First-principles data

compound  space group  theory  remark  result
Ti2Pd3Pt3  P63/mmc  r2SCAN  -  states at the Fermi level 0.23 per eV per atom
C10H12Br2O4  P21/c  r2SCAN+rVV10  -  electron density of states mass 4.7 m_e; effective density of conduction states at 300 K 2.6e+20 per cm³; distance to the next conduction band 0.25 eV; hole mass 20 m_e; hole density of states mass 14 m_e; effective density of valence states at 300 K 1.3e+21 per cm³
(H3O)VF6  P-1  r2SCAN+rVV10  -  nearest neighbours (O–H) 0.99 Å; nearest neighbours (H–F) 1.55 Å; nearest neighbours (V–F) 1.74 Å
SrMn4Sb12  Im-3  r2SCAN  -  bulk modulus 43 GPa
C12H16O7  P-1  r2SCAN+rVV10  -  energy of formation -0.43 eV per atom
Ba3MgGa  Cmcm  r2SCAN+rVV10  -  field gradient Vzz (Mg) -0.15 ×10²¹ V/m²; field gradient's asymmetry (Mg) 0.33; quadrupole coupling size (Mg) 0.733 MHz; highest NQR line (Mg) 0.215 MHz; field gradient Vzz (Ga) 0.54 ×10²¹ V/m²; field gradient's asymmetry (Ga) 0.46
V2Ni9Ag  P4/mmm  r2SCAN  -  bulk modulus 217 GPa
TiVW  P4/nmm  r2SCAN  -  interband ε2 (0.5 eV) 73; interband ε2 (0.75 eV) 53; interband ε2 (1 eV) 39; interband ε2 (1.25 eV) 39; interband ε2 (1.5 eV) 31; interband ε2 (2 eV) 22
YAg5Al2  Immm  r2SCAN  -  energy of formation -0.15 eV per atom
LaRh2Zn3  P6/mmm  r2SCAN  -  resistivity times mean free path along worst axis 17.1 ×10⁻¹⁶ Ω m²
Sc5HfCo6  Cmmm  r2SCAN  -  net moment 0.16 μB per atom
YScPdPt  F-43m  r2SCAN  -  states at the Fermi level per eV per atom of its element (Y 4d) 0.58; states at the Fermi level per eV per atom of its element (Sc 3d) 0.65; states at the Fermi level per eV per atom of its element (Pd 4d) 0.21; states at the Fermi level per eV per atom of its element (Pt 5d) 0.20
HfTa5Mn6  Cmmm  r2SCAN  -  states at Fermi level with spin-orbit coupling 0.30 per eV per atom; cohesive energy with spin-orbit coupling 5.36 eV/atom
C30H22F10N2O4  P-1  r2SCAN+rVV10  -  electron density of states mass 9.4 m_e; effective density of conduction states at 300 K 7.3e+20 per cm³; distance to the next conduction band 1.15 eV; hole mass 27 m_e; hole density of states mass 16 m_e; effective density of valence states at 300 K 1.6e+21 per cm³
TiNi6In  P4/mmm  r2SCAN  -  net moment 0.07 μB per atom
BaPd4Ag8  I4/mmm  r2SCAN  -  mean Bader charge (Ba) 1.33 e; mean Bader charge (Pd) -0.32 e; mean Bader charge (Ag) 0.00 e
NaTeI4  I-4m2  r2SCAN+rVV10  -  states at Fermi level with spin-orbit coupling 0.17 per eV per atom
Cr8Ir  I4/mmm  r2SCAN  -  nearest neighbours (Cr–Cr) 2.50 Å; nearest neighbours (Cr–Ir) 2.61 Å
Zr3Ir2PdZnAl2  Amm2  r2SCAN  -  energy of formation -0.89 eV per atom
MnPd3  Fm-3m  r2SCAN  -  permittivity at 633 nm (ε1) -4.9; permittivity at 633 nm (ε2) 25
LaIrPdGe2  P4/nmm  r2SCAN  metallic, and in good metals electrons carry most of the heat  bulk over shear modulus 3.92; longitudinal sound speed 4.28 km/s; transverse sound speed 1.87 km/s; mean sound speed 2.11 km/s; Debye temperature 234 K; minimum lattice thermal conductivity 0.62 W/(m K)
C12H16K2N12O16Zn  C2/m  r2SCAN+rVV10  -  bulk modulus 33 GPa
Ca5PtAu2  Pbam  r2SCAN  -  mean Bader charge (Ca) 1.31 e; mean Bader charge (Pt) -2.49 e; mean Bader charge (Au) -2.04 e
TiF4 (titanium tetrafluoride)  C2/c  r2SCAN+rVV10  -  bulk over shear modulus 1.60; longitudinal sound speed 3.37 km/s; transverse sound speed 1.97 km/s; mean sound speed 2.18 km/s; Debye temperature 278 K; minimum lattice thermal conductivity 0.74 W/(m K)
LaSn  Cmcm  r2SCAN  -  electrons per atom (filled shells, Sn 5p) 2.8; band centre from the Fermi level (filled shells, Sn 5p) -2.09 eV
Ba(OH)I  Pnma  r2SCAN+rVV10  -  elastic constant (C11) 45.4 GPa; elastic constant (C12) 15.3 GPa; elastic constant (C13) 17.4 GPa; elastic constant (C22) 55.4 GPa; elastic constant (C23) 17.4 GPa; elastic constant (C33) 30.2 GPa
Ho2(CO3)3  I213  r2SCAN  -  volume 13.3 Å³ per atom
Ba4NTe2  I4/mmm  r2SCAN+rVV10  -  electrons per atom (filled shells, Te 5p) 5.3; band centre from the Fermi level (filled shells, Te 5p) -3.92 eV
KCuPO4 (potassium copper phosphate)  P21  r2SCAN+U  -  net moment 0.00 μB per atom
MnPt5Sb  P4/mmm  r2SCAN  -  calculated band gap 0.00 eV
Ba2CaIr  Immm  r2SCAN+rVV10  -  energy of formation -0.20 eV per atom
AgB2O4  I-42d  r2SCAN  -  mean Bader charge (Ag) 1.08 e; mean Bader charge (B) 2.44 e; mean Bader charge (O) -1.49 e